trigonal MoVC (space group P31m, trigonal) by PBEsol => density of states within about 0.2 eV of the Fermi level 0.594 states/eV per atom, shear modulus (Hill average) 149.2 GPa, Young's modulus (Hill average) 382.4 GPa, elastic constant C11 484.1 GPa, elastic constant C12 184.7 GPa, elastic constant C13 207.9 GPa
tetragonal MoAlNb<sub>2</sub> (space group P4/mmm, tetragonal) by PBEsol => density of states within about 0.2 eV of the Fermi level 0.778 states/eV per atom, mean Fermi velocity 3.335 10⁵ m/s, shear modulus (Hill average) 68.26 GPa, Young's modulus (Hill average) 182.1 GPa, elastic constant C11 259.1 GPa, elastic constant C12 146.1 GPa
cubic titanium monophosphide (space group Fm-3m, cubic) by TASK => density of states within about 0.2 eV of the Fermi level 0.616 states/eV per atom, mean Fermi velocity 5.669 10⁵ m/s
SrInN (space group P4/nmm) by LDA => density of states within about 0.2 eV of the Fermi level 0.171 states/eV per atom, shear modulus (Hill average) 47.87 GPa, Young's modulus (Hill average) 118.0 GPa, elastic constant C11 122.6 GPa, elastic constant C12 46.58 GPa, elastic constant C13 38.66 GPa
cubic Co<sub>3</sub>TiB (space group Pm-3m, cubic) by LDA (remark: doubtful: the average over energy may be far from the value at the Fermi level itself, and can even change the other way) => density of states within about 0.2 eV of the Fermi level 0.285 states/eV per atom
cubic Ti<sub>4</sub>BN<sub>3</sub> (space group Pm-3m, cubic) by PBEsol => density of states within about 0.2 eV of the Fermi level 0.357 states/eV per atom, shear modulus (Hill average) 187.4 GPa, Young's modulus (Hill average) 456.9 GPa, elastic constant C11 558.8 GPa, elastic constant C12 126.6 GPa, elastic constant C44 170.4 GPa
hexagonal GaNi<sub>4</sub>As<sub>3</sub> (space group P-6m2, hexagonal) by PBEsol => density of states within about 0.2 eV of the Fermi level 0.565 states/eV per atom, shear modulus (Hill average) 53.49 GPa, Young's modulus (Hill average) 143.8 GPa, elastic constant C11 204.1 GPa, elastic constant C12 134.4 GPa, elastic constant C13 119.5 GPa
tetragonal ZnAuZrHf (space group P4mm, tetragonal) by LDA => density of states within about 0.2 eV of the Fermi level 0.916 states/eV per atom, mean Fermi velocity 2.532 10⁵ m/s
cubic PtAl (space group Pm-3m, cubic), on the lattice of ScPt by r2SCAN => density of states within about 0.2 eV of the Fermi level 0.361 states/eV per atom
tetragonal Al<sub>2</sub>PdIr<sub>2</sub>FeTi<sub>2</sub> (space group P-4m2, tetragonal), +2% biaxial strain in the (001) plane, other dimensions held by MN15-L (remark: doubtful) => density of states within about 0.2 eV of the Fermi level 0.579 states/eV per atom, spin polarisation near the Fermi level -11.77 %, largest spin moment on one atom 2.591 μB
In3BN2P2 (space group P-4m2), +0.75% biaxial strain in the (001) plane by r²SCAN+SOC => density of states within about 0.2 eV of the Fermi level 0.086 states/eV per atom, energy relative to the unstrained cell 0.908 meV/atom, mean in-plane stress, positive in tension 1.169 GPa
tetragonal NiMo (space group P4/mmm, tetragonal), on the lattice of MoIr by HISS (remark: doubtful: the cells may be in different spin or electronic states, so their differences needn't come from the stated change) => density of states within about 0.2 eV of the Fermi level 0.501 states/eV per atom